PdTa5 [P4/mmm, #123] by SevenNet-0 (machine-learned potential) => E_f -0.15 eV/atom